First-principles data

anatase TiO2 with 1 Mg for Ti and 2 Sb for Ti in 16 formula units, lowest arrangement found, stress-free, space group C2, the ideal anatase cell's axes a ≤ b by r2SCAN+rVV10 (remark: this method missed its lab check) → soft-mode frequency along a 257 cm-1, soft-mode frequency along b 257 cm-1, soft-mode frequency along c 322 cm-1, soft-mode share of the ionic permittivity along a 0.18, soft-mode share of the ionic permittivity along b 0.18, soft-mode share of the ionic permittivity along c 0.28
perovskite CaZrO3, (001) film at 0% biaxial strain, space group Pnma, pseudocubic axes a ≤ b by r2SCAN+rVV10 (remark: this method missed its lab check; r2SCAN+rVV10 missed a lab check of how strain shifts anatase's soft mode) → soft-mode frequency along a 125 cm-1, soft-mode frequency along c 125 cm-1, soft-mode share of the ionic permittivity along a 0.11, soft-mode share of the ionic permittivity along c 0.12
(Sb, N) co-doped anatase TiO2 (1 Sb_Ti + 1 N_O in 16 f.u.), lowest arrangement found, stress-free, space group Pm, the ideal anatase cell's axes a ≤ b by r2SCAN+rVV10 (remark: this method missed its lab check) → soft-mode frequency along a 251 cm-1, soft-mode frequency along b 248 cm-1, soft-mode frequency along c 329 cm-1, soft-mode share of the ionic permittivity along a 0.62, soft-mode share of the ionic permittivity along b 0.65, soft-mode share of the ionic permittivity along c 0.24